MACE-MPA-0 (machine-learned potential) predicts that tetragonal O<sub>4</sub>SiZn<sub>2</sub> [#121] (+0.5% uniaxial strain along [001]) has an energy relative to the unstrained cell of 0.055 meV/atom and a uniaxial stress, positive in tension of 0.272 GPa. DFT-PBEsol predicts that tetragonal InRuSc<sub>2</sub> [#123] (at 4.5 GPa) has a density of states within about 0.2 eV of the Fermi level of 0.360 states/eV per atom and a mean Fermi velocity of 5.423 10⁵ m/s. DFT (r2SCAN) predicts that cubic Bi<sub>3</sub>Nb<sub>4</sub>Rh<sub>4</sub>Sb [#215] has a lowest optical phonon at the zone centre (negative if imaginary) of 53.75 cm⁻¹. Measurements on HfSe2 (P-3m1) find a band gap of 1.1 eV. DFT (LDA) gives orthorhombic HfSe<sub>2</sub> [#62] a calculated band gap of 0.00 eV. DFT (r2SCAN) predicts that hexagonal C<sub>2</sub>PSiW<sub>4</sub> [#187] has a calculated band gap of 0.00 eV. DFT (LDA) predicts that graphite (C) [#194] (+3.6% shear strain between [11-20] and [0001]) has an energy relative to the unstrained cell of 0.167 meV/atom and a shear stress of 0.174 GPa. MACE-MPA-0+D3(BJ) (machine-learned potential) predicts that monoclinic In<sub>4</sub>SSe<sub>2</sub>Te [#6] has a shear modulus (Hill average) of 11.50 GPa, a Young's modulus (Hill average) of 29.59 GPa and a Poisson's ratio (Hill average) of 0.287. PET-OMat-S (machine-learned potential) gives monoclinic ordered Sn<sub>0.5</sub>Ge<sub>0.5</sub>O [#4] a volume of 17.1 Å³/atom. MS-PBEl predicts that rhombohedral AsGa<sub>4</sub>PSb<sub>2</sub> [#160] has a density of states within about 0.2 eV of the Fermi level of 0.026 states/eV per atom. DFT-PBEsol predicts that rhombohedral Mn<sub>3</sub>Nb<sub>2</sub>Sn [#166] has a density of states within about 0.2 eV of the Fermi level of 1.061 states/eV per atom, a spin polarisation near the Fermi level of 61.00 %, a shear modulus (Hill average) of 86.57 GPa, a Young's modulus (Hill average) of 228.1 GPa, an elastic constant C11 of 321.3 GPa and an elastic constant C12 of 176.1 GPa. HSE06+D3(BJ) predicts that trigonal Hf<sub>2</sub>PtS<sub>5</sub>Se [#156] (-1% uniaxial strain along [1-100]) has a volume of 20.2 Å³/atom. PET-OMat-S (machine-learned potential) predicts that orthorhombic Ga<sub>6</sub>PSb<sub>5</sub> [#25] has a bulk modulus of 47 GPa.